Computed values

At the the bands' velocities (r2SCAN, with PBEsol's spin-orbit correction) level, orthorhombic Sc<sub>3</sub>HfN<sub>4</sub> (#65) shows a Drude plasma energy at the r2SCAN level, with any correction for the spin-orbit interaction of 5.16 eV.